Calculated properties

| Formula | Space group | System | Functional | Remark | Result |
|---|---|---|---|---|---|
| Ti2InC | P63/mmc | electrons | r²SCAN+SOC | The undoped crystal's own electrons and holes change the coefficient by 10 μV/K or more up to 10²¹ per cm³ at 300 K, up to 10²¹ at 600 K and up to 10²¹ at 900 K, and the second set's often at heavier doping and lower temperature too. Those values, of which some even have their sign reversed, hang on the overlap, and on giving electrons and holes the same relaxation time. r2SCAN can close a real gap. HSE06 gives these bands no gap | thermopower S with 1e+18 carriers/cm³ at 900 K 19 uV/K; thermopower S with 1e+19 carriers/cm³ at 900 K 19 uV/K; thermopower S with 1e+20 carriers/cm³ at 900 K 19 uV/K; thermopower S with 1e+21 carriers/cm³ at 900 K 18 uV/K |
| L10 FePt | P4/mmm | - | r²SCAN | - | vibrational free energy F_vib at T = 50 K 28 meV atom⁻¹; vibrational free energy F_vib at T = 100 K 23 meV atom⁻¹; vibrational free energy F_vib at T = 200 K 3 meV atom⁻¹; vibrational free energy F_vib at T = 298 K -29 meV atom⁻¹; vibrational free energy F_vib at T = 600 K -170 meV atom⁻¹; vibrational free energy F_vib at T = 1000 K -417 meV atom⁻¹ |